{"compound": "TaCsOBr3Cl", "space_group": "P1", "method": "hybrid DFT (HSE06)", "remark": "doubtful: it includes the strain energy of another functional's geometry", "energy of mixing from CsTaOCl4 and CsTaOBr4 in the C2 structure [meV/atom]": -1.409}